Calculated properties

When Mg_Si-B_Si in 4H-silicon carbide (P6₃mc, #186) (4H polytype, charge +1, spin 1, on the quasi-cubic site of Si and the quasi-cubic site of Si, about C1 symmetry, nucleus: Mg with 4 C at 2.15 to 2.29 Å, part of the defect, 2.15 Å from the atom with the most spin) is calculated with r²SCAN on HSE06 geometries (remark: the isotropic part lacks core polarization), the A_iso(²⁵Mg) is 9.03 MHz and the anisotropic ²⁵Mg hyperfine coupling constant b (A∥ = a + 2b) is 1.20 MHz.
When Li_Mg-Li_Mg in MgO (magnesium oxide) (charge 0, spin 1, about D2h symmetry, nucleus: Mg with 6 O at 2.07 to 2.12 Å, 2.12 Å from the atom with the most spin, mean of 4 alike) is calculated with PBEsol on HSE06 geometries (remark: HSE06, which gave the structure, may spread the hole too far; not a gapped ground state in this method; the isotropic part lacks core polarization), the A_iso(²⁵Mg) is 1.13 MHz and the anisotropic ²⁵Mg hyperfine coupling constant b (A∥ = a + 2b) is -0.05 MHz.
We ran HSE06 hybrid DFT on C on N's site next to Mg on Al's site in wurtzite AlN (P63mc) (charge 0, spin 1, about Cs symmetry, nucleus: Mg with 3 N at 1.99 Å and 1 C at 2.24 Å, part of the defect, 2.24 Å from the atom with the most spin) (remark: the ground state is unsure; the isotropic part lacks core polarization) and found that its A_iso(²⁵Mg) is 0.12 MHz and its anisotropic ²⁵Mg hyperfine coupling constant b (A∥ = a + 2b) is -1.52 MHz.